Simulation summary

Sc2O3 (Ia-3), migration of the Au interstitial, bixbyite, q = +1 by r²SCAN -> 3D migration energy barrier E_m 1.27 eV
sarcopside-type Ni3(PO4)2(001) slab, outermost layer Ni, subsurface O by r2SCAN+U -> γ_surf 1.14 J/m2
alpha-SrSiO3 (C2/c), P atom occupying a Si lattice site, site 4e at 0 0.83 0.25 by r2SCAN with HSE06 band edges -> (+/-) charge transition level above the VBM 4.85 eV, (+/-) charge transition level below the CBM 1.57 eV
rhombohedral LaOF, vanadium atom occupying a La lattice site by r2SCAN with HSE06 band edges -> number of singly occupied orbitals in the +2 charge state 0.00, number of singly occupied orbitals in the +1 charge state 1, number of singly occupied orbitals in the 0 charge state 2, number of singly occupied orbitals in the -1 charge state 3, number of singly occupied orbitals in the -2 charge state 4, number of singly occupied orbitals in the -3 charge state 3